Simulation summary

At the r²SCAN-D4//ωB97X-D3(BJ) level, the gas-phase dissociation Mo(EtCp)2H → Mo(EtCp)H + EtCp (remark: not checked against measurements; a ground state's spin is unsure) shows a bond dissociation energy at 0 K of 4.80 eV. According to DFT-HSE06, an O atom (bonded to 3 Si at 1.74 to 1.80 Å; 0.1 Å from the defect's centre; 3.0 Å into the amorphous Si4O5N2 from the interface) at an N vacancy (charge +1; 3.0 Å into the amorphous Si4O5N2 from the interface) in a stack of Si4O5N2-covered Si(001) (remark: one small model of the interface; atoms move off their sites) has an intrinsic-atomic-orbital (IAO) charge of O (ground state) of -0.83 e. At the scalar-relativistic r²SCAN level, a single gas-phase pair of neutral Sb and La atoms (lowest-energy spin-unrestricted solution found) shows an expectation value of S² (2.4 Å apart) of 0.00 and an expectation value of S² (2.6 Å apart) of 0.00. According to ωB97M-V//ωB97X-D3(BJ), the gas-phase dissociative electron attachment e⁻ + ZrCl3(OMe) → ZrCl2(OMe)⁻ + Cl (remark: not checked against measurements) has a thermochemical threshold energy at 0 K of 4.03 eV. At the DFT-r2SCAN level, an Ag atom inserted into amorphous SiO2 (charge: 0, configurational average over supercells) (remark: not checked against measurements; a learned potential made the glass) shows a barrier to migrate 10 Å from its lowest site of 0.72 eV. At the DFT-HSE06 level, Al on Zn's site next to a vacancy of In in InGaZnO4 (space group P2/m) (Ga and Zn ordered in rows, charge -1, spin 1/2, on the In site with 6 O at a mean 2.19 Å, about Cs symmetry, nucleus: Al with 4 O at 1.75 to 1.84 Å, part of the defect, 5.74 Å from the atom with the most spin) (remark: the isotropic part lacks core polarization) shows an isotropic ²⁷Al hyperfine coupling a of -0.01 MHz and an axial ²⁷Al hyperfine coupling b (A∥ = a + 2b) of 0.10 MHz. At the HSE06-D3//r²SCAN+rVV10 level, SiF4 on a single free h-BN sheet (molecular adsorption, coverage 0.74 nm⁻²) (remark: not checked against measurements) shows an adsorption energy (negative if bound) of -0.23 eV. According to harmonic transition-state theory on RPBE//rev-vdW-DF2, the elementary step SiCl2N(C(CH3)(NCH3))(CH3)* → Cl* + SiClN(C(CH3)(NCH3))(CH3)* over Si-terminated RhSi(011) (structure type MnP, b < a < c setting) has a log10 of the forward rate constant in s⁻¹ (200 °C) of 11.8, a log10 of the forward rate constant in s⁻¹ (300 °C) of 11.9, a log10 of the forward rate constant in s⁻¹ (400 °C) of 12.0 and a log10 of the backward rate constant in s⁻¹ (300 °C, per site at unit coverages) of 4.7. According to HSE06-D3(BJ) on r²SCAN+rVV10 geometries, one NO molecule on free-standing pristine hexagonal bilayer SiO2 (in its well within the opening) has a net spin moment of 1 μB and a theoretical gap between the filled and empty levels at Γ (in a periodic sheet of 84 atoms) of 2.73 eV. At the detailed balance with unit sticking on rev-vdW-DF2 level, CH3CH2CH3* on Ru(10-15) (remark: this method missed its lab check on binding energies) shows a log10 of the desorption rate constant in s⁻¹ (200 °C) of 9.1, a log10 of the desorption rate constant in s⁻¹ (300 °C) of 10.3 and a log10 of the desorption rate constant in s⁻¹ (400 °C) of 11.1. At the RPBE//rev-vdW-DF2 level, the reaction NiCp(NO)(g) + 2/3 Si3H8(g) → NiSi2(s) + 2 C2H2(g) + CO(g) + 5/3 H2(g) + NH3(g) (remark: this method missed its lab check, putting depositions too far uphill) shows an electronic reaction energy of 1.10 eV, a reaction free energy with each gas at 1 bar (200 °C) of -1.64 eV, a reaction free energy with each gas at 1 bar (300 °C) of -2.18 eV and a reaction free energy with each gas at 1 bar (400 °C) of -2.72 eV. At the ωB97X-D3(BJ) level, gaseous FeOF2⁺ (quartet, cation of: difluorooxoiron) (remark: a ground state's spin is unsure) shows a harmonic wavenumber (mode 1 of 6 in ascending order) of 142 cm-1, a harmonic wavenumber (mode 2 of 6 in ascending order) of 181 cm-1, a harmonic wavenumber (mode 3 of 6 in ascending order) of 235 cm-1, a harmonic wavenumber (mode 4 of 6 in ascending order) of 639 cm-1, a harmonic wavenumber (mode 5 of 6 in ascending order) of 786 cm-1 and a harmonic wavenumber (mode 6 of 6 in ascending order) of 916 cm-1. According to HSE06-D3(BJ)//r²SCAN+rVV10, the reaction AsH3(g) → AsH2* + H* (dissociative adsorption) at the two atoms of one dimer (bare Si and bare Si) on bare Si(001)-2×1 surface with one P atom buried just below the reaction site (surface cell area 2.36 nm²) (remark: not checked against measurements; its electronic state is in doubt) has a reaction energy (from the separated reactants to the product) of -2.73 eV. At the r²SCAN+rVV10 level, tetrakis(ethylmethylamido)hafnium adsorbed on a full inhibitor layer of 3-hexyne (bound by hexyne → C6H9* + ½ H2; 3.4 per nm²), less one molecule per cell, on clean W(110) surface (1.48 nm² surface unit cell) (remark: not checked against measurements) shows a molecular adsorption energy (negative if bound) of -1.00 eV. At the r²SCAN on r²SCAN+rVV10 geometries level, an N atom (bonded to 2 C and Zr; accepting an H bond from O; one of 3 alike) of intact adsorbed Zr(NMe2)4 on hydroxyl-covered (0001) face of alpha-Al2O3 bearing 15.3 bridged OH groups per square nanometre (surface coverage 0.73 nm⁻²) shows a Bader charge of N (ground state) of -1.28 e, a Bader charge of N (with the core hole, counting its charge) of -1.21 e, an adsorbate's gain of Bader electrons with the core hole (which overstates the charge transfer) of 0.11 and a range of the initial-state N 1s shifts over the like atoms (highest less lowest) of 0.29 eV. At the ωB97M-V/SMD//B3LYP-D4 with 12 explicit outer waters plus a DLPNO-CCSD(T) correction found without them level, the aqueous equilibrium [HfCl(OH)(H2O)6]²⁺ ⇌ [HfCl(OH)2(H2O)4]⁺ + H2O + H⁺ (remark: the same calculation in ωB97M-V/SMD missed its lab check; the method's mean absolute error on like measurements is 1.9 log units) shows a pKa at 25 °C of 0.3. According to DFT-PBEsol, anatase TiO2 with 2 Ga for Ti and 1 Mo for Ti in 16 formula units (lowest arrangement found, stress-free, space group P-4m2) (remark: not checked against measurements) has a lowest zone-center optical phonon (48-atom cell, no LO-TO splitting) of 65 cm-1 and a highest zone-center optical phonon (48-atom cell, no LO-TO splitting) of 823 cm-1. According to CCSD(T)//PBE0-D3(BJ), the gas-phase reaction Sn(tBu)(NMe2)3 + H2O → Sn(NMe2)3(OH) + isobutane (remark: not checked against measurements) has a reaction enthalpy at 298 K of -46.5 kJ/mol. At the DFT-r2SCAN level, Ir (space group No. 225) (under uniaxial compression along [110], all other stress components relaxed) (remark: past the first instability in r2SCAN) shows a transverse strain (perpendicular to the load and to [001], at 19% compressive strain) of 2.5 %, a transverse strain (perpendicular to the load and to [001], at 20% compressive strain) of 2.5 % and a transverse strain (perpendicular to the load and to [001], at 22% compressive strain) of 3.0 %. According to ωB97X-D3(BJ), gaseous RuH(C6H6)(NH2) has a dipole moment of 2.84 D. According to PBEsol (partly with r²SCAN force constants) + T-matrix, V_N in beta-Si3N4 (charge state +1, 6h nitrogen position) (remark: not checked against measurements; the defect's scattering is probably a little low; a weak resonance can come from the cell's size; this method makes the pure crystal's conductivity far too high; a lower structure may have been missed; this charge state may not be the stable one) has a resonant phonon-scattering frequency of 3.4 THz. At the DFT-r2SCAN level, Ti at the Σ11 (332)[1-10] symmetric tilt grain boundary in bcc Mo (substitutional at the most compressed Mo site, one solute per 0.93 nm²) (remark: this method missed its lab check) shows a segregation energy from a substitutional site in bulk Mo (negative if bound) of 0.20 eV. According to DFT-HSE06, a platinum dopant on a hafnium site in ZrHfO4 (space group No. 7) (total magnetic moment 0 μB for q = -2 and 1 μB for q = -3, metastable configuration at q = -3) (remark: one charge is never the lowest (negative U)) has a transition level above valence band (-2/-3) of 4.82 eV and a transition level below conduction band (-2/-3) of 0.80 eV. According to r²SCAN-D4//ωB97X-D3(BJ), the gas-phase dissociation SnMe(NMe2)3 → SnMe(NMe2)2 + NMe2 (remark: not checked against measurements) has a bond dissociation energy at 0 K of 2.09 eV. At the r²SCAN+rVV10 level, the reaction AsH3(g) → AsH2* + H* (dissociative adsorption) at the two atoms of one dimer (bare Ge and bare Ge) on clean Si0.5Ge0.5(001)-2×1, strained to the lattice of Si (−2.0%) (2.36 nm² cell) (remark: this method missed its lab check on barriers; one random arrangement of the alloy) shows an activation barrier (from the adsorbed state) of 0.78 eV, a transition-state energy (relative to the separated reactants) of -0.08 eV and a reverse barrier of 1.67 eV. At the DFT-r2SCAN level, a sulfur–hydrogen defect pair (S_Si–H_i) in c-Si (charge +1, C3v symmetry, local vibrational mode: the highest of 2, mainly a stretch of Si-H) shows an isotope shift of the harmonic wavenumber (D in place of the defect's H) of -557.9 cm-1, a harmonic H/D wavenumber ratio (D in place of the defect's H) of 1.393 and an isotope shift of the harmonic wavenumber (³⁰Si in place of ²⁸Si at a Si 1.51 Å from the defect's H) of -1.9 cm-1. According to transition-state theory on rev-vdW-DF2//r²SCAN+rVV10, the reaction hexyne → C6H10* (in which its C bonds to the surface's N; hexyne = 3-hexyne) on clean TiN(100) (surface cell area 1.16 nm², p = 10 Pa) (remark: this method missed its lab check on sticking probabilities; the product can fall back, so it assumes a further step that takes 1 s; with estimated vibrations) has a log10 of the net rate per site in s⁻¹, ignoring competing reactions (150 °C) of -4.6, a log10 of the net rate per site in s⁻¹, ignoring competing reactions (250 °C) of -6.3, a log10 of the net rate per site in s⁻¹, ignoring competing reactions (350 °C) of -7.4 and a log10 of the net rate per site in s⁻¹, ignoring competing reactions (450 °C) of -8.1. According to B2GP-PLYP-D3(BJ)//ωB97X-D3(BJ), the gas-phase dissociation HBr → Br + H (remark: not checked against measurements) has a bond dissociation energy at 0 K of 3.56 eV. According to DFT-r2SCAN, a Ga atom (bonded to 4 O; 3.48 Å from the defect) at an O vacancy (charge +2; the missing O was bonded to 1 In and 2 Ga; nearest metals Ga at 2.3 Å, Ga at 2.4 Å, In at 2.4 Å, Ga at 3.1 Å and Ga at 3.1 Å) in amorphous InGaO_x (In/Ga = 2/1) (remark: not checked against measurements; a learned potential made the glass; the structure isn't a minimum in HSE06; includes a lasting rearrangement of the glass; without the cell's charged background, about 0.2 eV higher per unit of positive charge; with the core hole its sign may differ) has an initial-state Ga 1s binding-energy shift (relative to its element's mean in the defect-free film) of 0.58 eV and an initial-state Ga 1s binding-energy shift (relative to the same atom without the defect) of 0.09 eV. According to harmonic transition-state theory on rev-vdW-DF2, the surface step RuF5* + AlCl3* → AlCl3F* + RuF4* on the aluminum-terminated (100) face of RuAl (remark: this method missed its lab check on barriers) has a log10 of the forward rate constant in s⁻¹ (200 °C, per site at unit coverages) of 6.7, a log10 of the forward rate constant in s⁻¹ (300 °C, per site at unit coverages) of 7.8, a log10 of the forward rate constant in s⁻¹ (400 °C, per site at unit coverages) of 8.7 and a log10 of the backward rate constant in s⁻¹ (300 °C, per site at unit coverages) of -10.8. According to r²SCAN on HSE06 geometries, a silicon–oxygen defect pair (Si_Hf–O_i) in monoclinic HfO2 (charge +1, spin 1/2, about C1 symmetry, nucleus: Si with 6 O at 1.72 to 1.88 Å, part of the defect, 1.83 Å from the atom with the most spin) (remark: the isotropic part lacks core polarization) has an isotropic ²⁹Si hyperfine coupling a of 19.2 MHz and an axial ²⁹Si hyperfine coupling b (A∥ = a + 2b) of -0.28 MHz. According to G₀W₀@r²SCAN + r²SCAN relaxation energies, a nitrogen dopant on an oxygen site in monoclinic ZrO2 (4e site, 3 Zr + 1 O neighbors, mean distance 2.21 Å) (remark: a charge may not be stable; the host's gap may be too narrow; not converged with the cell's size; not checked against measurements) has a transition level above valence band (+3/+2) of 1.66 eV.